Computed values

| formula | symmetry | system | functional | remark | result |
|---|---|---|---|---|---|
| SrCu2B2O6 | I4/mcm, No. 140 | neutral F interstitial, 44-atom cell | DFT-PBEsol | not the ground state | calculated gap between the highest occupied and lowest unoccupied levels 0.000 eV |
| Rh4Pt | I4/m, No. 87 | (001)-oriented surface, 7.6 Å film | r2SCAN+SOC | doubtful: it includes the strain energy of another functional's geometry | surface energy 2.6 J/m^2 |
| NiAu | P4/nmm, No. 129 | (001)-oriented surface, 20.8 Å film | DFT (LDA) | - | net magnetization 0.2 Bohr magnetons per atom |
| Pd3AuBi6Sb2 | R-3, No. 148 | (0001)-oriented surface, 7.9 Å film | MS-B86bl | doubtful: the cells may differ in a second way, such as a distortion that only some of them made, so their differences needn't come from the stated change | electron work function 4.0 eV |
| SbSeCl | P2_1/m, No. 11 | neutral Se on the Sb site, 24-atom cell | r2SCAN+D3(BJ) | doubtful: it relaxed to a cell whose proportions differ from the given one's by over 8% | calculated largest energy gap near the Fermi level 0.558 eV; calculated gap between the highest occupied and lowest unoccupied levels 0.144 eV |
| HfTi3C2 | P6_3/mmc, No. 194 | neutral N interstitial, 48-atom cell, from the pure elements | DFT-PBEsol | - | formation enthalpy -3.9 eV |
| Ca2Ni3P4 | P-4m2, No. 115 | neutral Ni on the P site (5-fold site), 36-atom cell, from the pure elements | DFT-PBEsol | - | formation enthalpy 2.2 eV |
| Hf2Sn2S7Se | P3m1 | - | HSE06+D3(BJ) | - | calculated largest energy gap near the Fermi level 1.513 eV; calculated gap between the highest occupied and lowest unoccupied levels 1.513 eV |
| SrCuSb | P6_3/mmc, No. 194 | - | DFT (r2SCAN) | - | bulk modulus B0 53 GPa |
| Ti3WAl2 | P4/mmm, No. 123 | neutral Ti on the W site, 24-atom cell, from the pure elements | SevenNet-l3i5 (machine-learned potential) | - | formation enthalpy 0.6 eV |
| CaMg2Pt | Pnma, No. 62 | neutral missing Ca atom, 32-atom cell | hybrid DFT (HSE06) | - | density of states within about 0.4 eV of the Fermi energy 0.413 states/eV per atom |
| Al2GeTe | I-42d, No. 122 | - | MS2 | doubtful: it includes the strain energy of another functional's geometry | E_f -0.2 eV atom⁻¹ |